{"formula": "ordered Mg0.25Zn0.75O", "sg": "Pmn21", "xc": "r2SCAN meta-GGA", "shear modulus [GPa]": 44, "Young's modulus [GPa]": 119}
{"formula": "YRh4Ga3", "sg": "P4/mmm", "xc": "r2SCAN meta-GGA", "shear modulus [GPa]": 71, "Young's modulus [GPa]": 188}
{"formula": "Gd3WO6(BO3)", "sg": "P63", "xc": "r2SCAN meta-GGA", "shear modulus [GPa]": 63, "Young's modulus [GPa]": 162}
{"formula": "BiScTe3", "sg": "R3m", "xc": "r²SCAN+rVV10", "shear modulus [GPa]": 20, "Young's modulus [GPa]": 50}
{"formula": "CoPd2Te2", "sg": "Ibam", "xc": "r2SCAN meta-GGA", "shear modulus [GPa]": 40, "Young's modulus [GPa]": 107}
{"formula": "Ta3Ru3Pt2", "sg": "Pmmm", "xc": "r2SCAN meta-GGA", "shear modulus [GPa]": 124, "Young's modulus [GPa]": 324}
{"formula": "LuCo2", "sg": "P63/mmc", "xc": "r2SCAN meta-GGA", "shear modulus [GPa]": 16, "Young's modulus [GPa]": 47}
{"formula": "NiSc7Cr8Te8O48", "sg": "P-1", "xc": "r²SCAN+U", "shear modulus [GPa]": 91, "Young's modulus [GPa]": 232}
{"formula": "TaSbO4", "sg": "Pnna", "xc": "r2SCAN meta-GGA", "shear modulus [GPa]": 52, "Young's modulus [GPa]": 134}
{"formula": "Sc3Pd2In3", "sg": "P-62m", "xc": "r2SCAN meta-GGA", "shear modulus [GPa]": 42, "Young's modulus [GPa]": 110}
{"formula": "Mn5O8", "sg": "C2/m", "xc": "r²SCAN+U+rVV10", "shear modulus [GPa]": 62, "Young's modulus [GPa]": 165}
{"formula": "Cu2CdIn2Se5", "sg": "C2221", "xc": "r2SCAN meta-GGA", "shear modulus [GPa]": 21, "Young's modulus [GPa]": 57}
{"formula": "Gd8TaNb7O32", "sg": "C2", "xc": "r2SCAN meta-GGA", "shear modulus [GPa]": 62, "Young's modulus [GPa]": 162}
{"formula": "CaMg4Pd2", "sg": "P42/mnm", "xc": "r2SCAN meta-GGA", "shear modulus [GPa]": 21, "Young's modulus [GPa]": 57}
{"formula": "Ti6CN", "sg": "P-31c", "xc": "r2SCAN meta-GGA", "shear modulus [GPa]": 49, "Young's modulus [GPa]": 133}
{"formula": "Na2PdF4", "sg": "P21/c", "xc": "r²SCAN+rVV10", "shear modulus [GPa]": 18, "Young's modulus [GPa]": 48}